Simulation summary

reaction Al(N(CH3)2)* + H* → Al* + HN(CH3)2* on Al-terminated RuAl(100)
functional: harmonic transition-state theory on r²SCAN+rVV10//rev-vdW-DF2
remark: the same calculation in rev-vdW-DF2 missed its lab check on barriers
log10 of the forward rate coefficient in s⁻¹ per surface site at 200 °C, for unit coverages of the reactants: -3.7
log10 of the forward rate coefficient in s⁻¹ per surface site at 300 °C, for unit coverages of the reactants: -0.6
log10 of the forward rate coefficient in s⁻¹ per surface site at 400 °C, for unit coverages of the reactants: 1.6
log10 of the reverse rate constant in s⁻¹ at 300 °C, per site at unit coverages: 4.2

hfac ligand transfer from SiH2OC(CF3)(CHC(CF3)(O))* to the Ru(0001) surface to give SiH2*, hfac: hexafluoroacetylacetonate
functional: harmonic transition-state theory on rev-vdW-DF2
remark: this method missed its lab check on barriers
lg(k_fwd/s⁻¹) at 200 °C: 9.1
lg(k_fwd/s⁻¹) at 300 °C: 9.9
lg(k_fwd/s⁻¹) at 400 °C: 10.4
log10 of the reverse rate constant in s⁻¹ at 300 °C, per site at unit coverages: 9.0

H-transfer step from adsorbed CH2CHC(O)CHCHCCH to the Mo(110) surface, CH2CHC(O)CHCHCCH* → CHCHC(O)CHCHCCH* + H*
functional: harmonic transition-state theory on rev-vdW-DF2
remark: this method missed its lab check on barriers
lg(k_fwd/s⁻¹) at 200 °C: 7.9
lg(k_fwd/s⁻¹) at 300 °C: 8.7
lg(k_fwd/s⁻¹) at 400 °C: 9.3
log10 of the reverse rate constant in s⁻¹ at 300 °C, per site at unit coverages: 2.6
log10 of the fraction of gas-phase collisions with the surface that lead to reaction at 300 °C: 0.0

the reaction SiCl* + H* → HCl* + Si* on Co/Si-terminated CoSi(100)
functional: harmonic transition-state theory on optB88-vdW//rev-vdW-DF2
remark: the same calculation in rev-vdW-DF2 missed its lab check on barriers
log10 of the forward rate coefficient in s⁻¹ per surface site at 200 °C, for unit coverages of the reactants: 2.3
log10 of the forward rate coefficient in s⁻¹ per surface site at 300 °C, for unit coverages of the reactants: 4.2
log10 of the forward rate coefficient in s⁻¹ per surface site at 400 °C, for unit coverages of the reactants: 5.6
log10 of the reverse rate constant in s⁻¹ at 300 °C, per site at unit coverages: 11.9

the reaction CHOH* → COH* + H* on N-terminated ε-TaN(10-11)
functional: harmonic transition-state theory on RPBE//rev-vdW-DF2
lg(k_fwd/s⁻¹) at 200 °C: 7.5
lg(k_fwd/s⁻¹) at 300 °C: 8.6
lg(k_fwd/s⁻¹) at 400 °C: 9.3
log10 of the reverse rate constant in s⁻¹ at 300 °C, per site at unit coverages: 3.6

SiCl2CH3(ads) → CH3(ads) + SiCl2(ads) on Ir(111)
functional: harmonic transition-state theory on r²SCAN+rVV10//rev-vdW-DF2
remark: the same calculation in rev-vdW-DF2 missed its lab check on barriers
lg(k_fwd/s⁻¹) at 200 °C: 6.4
lg(k_fwd/s⁻¹) at 300 °C: 7.4
lg(k_fwd/s⁻¹) at 400 °C: 8.1
log10 of the reverse rate constant in s⁻¹ at 300 °C, per site at unit coverages: 4.7

reaction Mo((CH3)3CN)2(CH3NCH2)(N(CH3)2)* → Mo((CH3)3CN)2(N(CH3)2)* + CH3NCH2* on Si-terminated hexagonal MoSi2(10-11)
functional: harmonic transition-state theory on r²SCAN+rVV10//rev-vdW-DF2
remark: the same calculation in rev-vdW-DF2 missed its lab check on barriers; only an estimate, as no saddle converged
lg(k_fwd/s⁻¹) at 200 °C: 4.5
lg(k_fwd/s⁻¹) at 300 °C: 6.0
lg(k_fwd/s⁻¹) at 400 °C: 7.1
log10 of the reverse rate constant in s⁻¹ at 300 °C, per site at unit coverages: -6.8

NH3* dissociation to NH2* + H* on Cl/Rh(111) with 7.0 Cl atoms/nm², slab area 1.01 × 10⁻¹⁴ cm² per cell
functional: harmonic transition-state theory on optB88-vdW//rev-vdW-DF2
remark: the same calculation in rev-vdW-DF2 missed its lab check on clean surfaces' barriers
lg(k_fwd/s⁻¹) at 200 °C: -6.2
lg(k_fwd/s⁻¹) at 300 °C: -2.9
lg(k_fwd/s⁻¹) at 400 °C: -0.5
log10 of the reverse rate constant in s⁻¹ at 300 °C, per site at unit coverages: 5.7
log₁₀ of the reaction probability per gas-surface collision at 300 °C, without blocking by the layer: -9.8

the reaction CuH* + H* → Cu* + H2* on Al-terminated θ-CuAl2(001)
functional: harmonic transition-state theory on RPBE//rev-vdW-DF2
remark: the saddle is only one stage's, and another may be higher; a lower minimum lies just before the saddle; DFT didn't follow the whole path
log10 of the forward rate coefficient in s⁻¹ per surface site at 200 °C, for unit coverages of the reactants: 5.9
log10 of the forward rate coefficient in s⁻¹ per surface site at 300 °C, for unit coverages of the reactants: 7.2
log10 of the forward rate coefficient in s⁻¹ per surface site at 400 °C, for unit coverages of the reactants: 8.2

CNH2_ads → CNH_ads + H_ads on aluminum-terminated Al3Ti(110)
functional: harmonic transition-state theory on r²SCAN+rVV10//rev-vdW-DF2
remark: the same calculation in rev-vdW-DF2 missed its lab check on barriers
lg(k_fwd/s⁻¹) at 200 °C: 1.6
lg(k_fwd/s⁻¹) at 300 °C: 3.7
lg(k_fwd/s⁻¹) at 400 °C: 5.1
log10 of the reverse rate constant in s⁻¹ at 300 °C, per site at unit coverages: 3.8

reaction NiCp(NO)* + H* → Ni(NO)* + CpH* on Ni/Si-terminated NiSi(111)
functional: harmonic transition-state theory on r²SCAN+rVV10//rev-vdW-DF2
remark: the same calculation in rev-vdW-DF2 missed its lab check on barriers; the path may rise further; a lower path, on which other bonds change too, may exist; only an estimate, as no saddle converged; further bonds break past the saddle
log10 of the forward rate coefficient in s⁻¹ per surface site at 200 °C, for unit coverages of the reactants: -7.6
log10 of the forward rate coefficient in s⁻¹ per surface site at 300 °C, for unit coverages of the reactants: -3.9
log10 of the forward rate coefficient in s⁻¹ per surface site at 400 °C, for unit coverages of the reactants: -1.3
log10 of the reverse rate constant in s⁻¹ at 300 °C, per site at unit coverages: -3.2

dissociation of adsorbed Al(CH3) into Al* and CH3* on Al/Ir-terminated IrAl(110)
functional: harmonic transition-state theory on RPBE//rev-vdW-DF2
remark: the barrier may be too low, as DFT didn't follow the whole path
lg(k_fwd/s⁻¹) at 200 °C: -8.1
lg(k_fwd/s⁻¹) at 300 °C: -4.6
lg(k_fwd/s⁻¹) at 400 °C: -2.1
log10 of the reverse rate constant in s⁻¹ at 300 °C, per site at unit coverages: 5.8

the reaction C2H4* → CH2CH* + H* on Si-terminated NbSi2(10-12)
functional: harmonic transition-state theory on RPBE//rev-vdW-DF2
lg(k_fwd/s⁻¹) at 200 °C: 4.9
lg(k_fwd/s⁻¹) at 300 °C: 6.3
lg(k_fwd/s⁻¹) at 400 °C: 7.4
log10 of the reverse rate constant in s⁻¹ at 300 °C, per site at unit coverages: 4.4
log10 of the fraction of gas-phase collisions with the surface that lead to reaction at 300 °C: -7.0

reaction Ti(N(CH3)2)* + H* → Ti* + HN(CH3)2* on Al-terminated γ-TiAl(110)
functional: harmonic transition-state theory on optB88-vdW//rev-vdW-DF2
remark: the same calculation in rev-vdW-DF2 missed its lab check on barriers; the saddle is only one stage's, and another may be higher; DFT didn't follow the whole path
log10 of the forward rate coefficient in s⁻¹ per surface site at 200 °C, for unit coverages of the reactants: -3.3
log10 of the forward rate coefficient in s⁻¹ per surface site at 300 °C, for unit coverages of the reactants: -0.4
log10 of the forward rate coefficient in s⁻¹ per surface site at 400 °C, for unit coverages of the reactants: 1.7
log10 of the reverse rate constant in s⁻¹ at 300 °C, per site at unit coverages: 9.4

Rh(CO)* dissociation to Rh* + CO* over Al/Rh-terminated RhAl(110)
functional: harmonic transition-state theory on RPBE//rev-vdW-DF2
lg(k_fwd/s⁻¹) at 200 °C: 6.6
lg(k_fwd/s⁻¹) at 300 °C: 7.6
lg(k_fwd/s⁻¹) at 400 °C: 8.3
log10 of the reverse rate constant in s⁻¹ at 300 °C, per site at unit coverages: 9.1

H-transfer step from adsorbed CH2CHCHC to the W(110) surface, CH2CHCHC* → CHCHCHC* + H*
functional: harmonic transition-state theory on optB88-vdW//rev-vdW-DF2
remark: the same calculation in rev-vdW-DF2 missed its lab check on barriers
lg(k_fwd/s⁻¹) at 200 °C: 11.2
lg(k_fwd/s⁻¹) at 300 °C: 11.6
lg(k_fwd/s⁻¹) at 400 °C: 11.9
log10 of the reverse rate constant in s⁻¹ at 300 °C, per site at unit coverages: 3.9

reaction Ni(CH3NC(CH3)NCH2)(Me-amd)* → Ni(Me-amd)* + CH3NC(CH3)NCH2* on Al/Ni-terminated NiAl(110), Me-amd: N,N'-dimethylacetamidinate
functional: harmonic transition-state theory on optB88-vdW//rev-vdW-DF2
remark: the same calculation in rev-vdW-DF2 missed its lab check on barriers
lg(k_fwd/s⁻¹) at 200 °C: 10.7
lg(k_fwd/s⁻¹) at 300 °C: 11.2
lg(k_fwd/s⁻¹) at 400 °C: 11.6
log10 of the reverse rate constant in s⁻¹ at 300 °C, per site at unit coverages: 8.5

reaction Hdmap* → dmap* + H* on Ni(111), Hdmap: 1-dimethylamino-2-propanol, dmap: 1-dimethylamino-2-propoxide
functional: harmonic transition-state theory on r²SCAN+rVV10//rev-vdW-DF2
remark: the same calculation in rev-vdW-DF2 missed its lab check on barriers
lg(k_fwd/s⁻¹) at 200 °C: 8.2
lg(k_fwd/s⁻¹) at 300 °C: 8.9
lg(k_fwd/s⁻¹) at 400 °C: 9.4
log10 of the reverse rate constant in s⁻¹ at 300 °C, per site at unit coverages: -1.4
log10 of the fraction of gas-phase collisions with the surface that lead to reaction at 300 °C: 0.0

reaction of adsorbed Mo(NH3)F6 to form adsorbed Mo(NH2)(HF)F5 at the molybdenum/nitrogen-terminated (001) face of beta-phase Mo2N
functional: harmonic transition-state theory on optB88-vdW//rev-vdW-DF2
remark: the same calculation in rev-vdW-DF2 missed its lab check on barriers; the program warned about an electronic state; only an estimate, as no saddle converged
lg(k_fwd/s⁻¹) at 200 °C: -3.9
lg(k_fwd/s⁻¹) at 300 °C: -0.8
lg(k_fwd/s⁻¹) at 400 °C: 1.4
log10(k_rev/s⁻¹) at 300 °C: 6.6

H loss from COH* to give CO* and H* on Si-terminated C49-TiSi2(021) (a axis shortest, b axis longest)
functional: harmonic transition-state theory on RPBE//rev-vdW-DF2
lg(k_fwd/s⁻¹) at 200 °C: 5.3
lg(k_fwd/s⁻¹) at 300 °C: 6.6
lg(k_fwd/s⁻¹) at 400 °C: 7.4
log10 of the reverse rate constant in s⁻¹ at 300 °C, per site at unit coverages: -0.8

dissociation of adsorbed SiF4 into adsorbed SiF3 and an adsorbed F atom on Si-terminated IrSi(011) (axes b < a < c)
functional: harmonic transition-state theory on RPBE//rev-vdW-DF2
remark: the reactant is unbound in this method, so this means little
lg(k_fwd/s⁻¹) at 200 °C: 2.3
lg(k_fwd/s⁻¹) at 300 °C: 3.9
lg(k_fwd/s⁻¹) at 400 °C: 5.1

the reaction Ni(CH2CHCH2)2* → Ni(CH2CHCH2)* + CH2CHCH2* on Ni-terminated δ-Ni2Si(100) (axes b < a < c)
functional: harmonic transition-state theory on RPBE//rev-vdW-DF2
lg(k_fwd/s⁻¹) at 200 °C: 11.8
lg(k_fwd/s⁻¹) at 300 °C: 12.0
lg(k_fwd/s⁻¹) at 400 °C: 12.2
log10 of the reverse rate constant in s⁻¹ at 300 °C, per site at unit coverages: 5.7
log10 of the fraction of gas-phase collisions with the surface that lead to reaction at 300 °C: 0.0

reaction CoH(tmeda)Cl* → Co(tmeda)Cl* + H* on Al/Co-terminated CoAl(110), tmeda: tetramethylethylenediamine
functional: harmonic transition-state theory on r²SCAN+rVV10//rev-vdW-DF2
remark: the same calculation in rev-vdW-DF2 missed its lab check on barriers; the energy of spin polarization is rev-vdW-DF2's; the program warned about an electronic state; may be too high, as its change with spin is borrowed; the slab's lower magnetic state isn't used
lg(k_fwd/s⁻¹) at 200 °C: 10.5
lg(k_fwd/s⁻¹) at 300 °C: 10.9
lg(k_fwd/s⁻¹) at 400 °C: 11.2

reaction Ru(cyclo[CCHCHCHCHCH])* → Ru* + cyclo[CCHCHCHCHCH]* on Ru/Si-terminated CsCl-type RuSi(110)
functional: harmonic transition-state theory on RPBE//rev-vdW-DF2
lg(k_fwd/s⁻¹) at 200 °C: -2.0
lg(k_fwd/s⁻¹) at 300 °C: 0.6
lg(k_fwd/s⁻¹) at 400 °C: 2.4
log10 of the reverse rate constant in s⁻¹ at 300 °C, per site at unit coverages: 7.0

reaction CNH2* → NH2* + C* on Si-terminated TiSi(210) (axes b < c < a)
functional: harmonic transition-state theory on RPBE//rev-vdW-DF2
lg(k_fwd/s⁻¹) at 200 °C: -3.6
lg(k_fwd/s⁻¹) at 300 °C: -0.5
lg(k_fwd/s⁻¹) at 400 °C: 1.6

decomposition of chemisorbed or physisorbed CHNH to surface-bound HCN and H on Co/Si-terminated CoSi2(110)
functional: harmonic transition-state theory on RPBE//rev-vdW-DF2
lg(k_fwd/s⁻¹) at 200 °C: 0.1
lg(k_fwd/s⁻¹) at 300 °C: 2.4
lg(k_fwd/s⁻¹) at 400 °C: 4.1
log10 of the reverse rate constant in s⁻¹ at 300 °C, per site at unit coverages: 7.7

NiCl_ads + H_ads -> Ni_ads + HCl_ads on NiSi2(111) (Si-terminated)
functional: harmonic transition-state theory on r²SCAN+rVV10//rev-vdW-DF2
remark: the same calculation in rev-vdW-DF2 missed its lab check on barriers; the path may rise further; only an estimate, as no saddle converged
log10 of the forward rate coefficient in s⁻¹ per surface site at 200 °C, for unit coverages of the reactants: 0.0
log10 of the forward rate coefficient in s⁻¹ per surface site at 300 °C, for unit coverages of the reactants: 2.4
log10 of the forward rate coefficient in s⁻¹ per surface site at 400 °C, for unit coverages of the reactants: 4.1
log10 of the reverse rate constant in s⁻¹ at 300 °C, per site at unit coverages: 12.8